BaCu2O2 [I41/amd], Re substituting for Cu, 12.5% Re by DD-RSH-CAM => calculated widest gap near the Fermi level 2.085 eV, calculated gap between filled and empty levels 2.085 eV
rock-salt BaO [Fm-3m], H substituting for O, 1 in 16 by EV93 (remark: doubtful: the moment doesn't fit the electron count, so bands are partly filled on this k-mesh) => net spin moment of the cell 0.771 μB, largest spin moment on one atom 0.012 μB
Mg2Pd [I41/amd] by DFT-r2SCAN => lattice constant a 8.499 Å, lattice constant c 12.02 Å
(11-20)-oriented potassium hydrosulfide surface [R3m], 4.9 Å film by DFT-PBEsol => surface energy 0.22 J/m2
KTl2Br3 [Immm], (010) surface, 6.5 Å film by DFT-r2SCAN => electron affinity 1.88 eV
Ni4Co3V [I4/mmm] by PBEsol+SOC => net magnetic moment 0.61 μB/atom
MoWGeSi3 [P4mm], indium-for-silicon substitution (next to 1 Ge, 4 Mo, 4 Si and 1 W), under +0.75% of biaxial strain in the (001) plane, 16.7% In by DFT-PBEsol => lattice constant a 3.249 Å, lattice constant c 8.177 Å, mean distance from the doped site to its 10 nearest neighbours 2.729 Å, change in volume per atom 3.572 %
(010)-oriented Ni2V4P3 surface [Amm2], 15.7 Å film by DFT-HSE06 => work function 4.13 eV
Al8Fe4Eu [I4/mmm], neutral interstitial oxygen, 26-atom cell by mBEEF => density of states within about 0.4 eV of the Fermi level 0.708 states/eV per atom, spin polarisation near the Fermi level 12.18 %, net spin moment of the cell 26.66 μB, largest spin moment on one atom 6.553 μB
(10-10)-oriented hafnium nitride surface [P63/mmc], 10.8 Å film by HISS => density of states within about 0.2 eV of the Fermi level 0.299 states/eV per atom
Lu2SrBa2O5Te [I4/mmm] by DD-PBE0 => calculated band gap 3.57 eV
SnPd2BaSb [P4/nmm] by DFT-r2SCAN => formation energy -0.84 eV/atom
Fr2Cs2CuBr3 [Cmmm] by DFT-HSE06 => formation energy -1.33 eV/atom
Cu4La5P4O4Cl2 [I4/mmm], neutral phosphorus-on-chlorine antisite, 38-atom cell by DFT-r2SCAN (remark: doubtful: a missing or small moment may come from starting with too little spin, or none) => density of states within about 0.4 eV of the Fermi level 0.377 states/eV per atom
InPd3La2Si4 [P-4m2], neutral indium-on-silicon antisite (site 2 of 3), 30-atom cell by rMS-RPBEl => density of states within about 0.4 eV of the Fermi level 0.341 states/eV per atom
KMoPO5Cl [P4/nmm], (100) surface, 6.4 Å film by rMS-RPBEl (remark: doubtful: it includes the strain energy of another functional's geometry) => surface energy 0.07 J/m2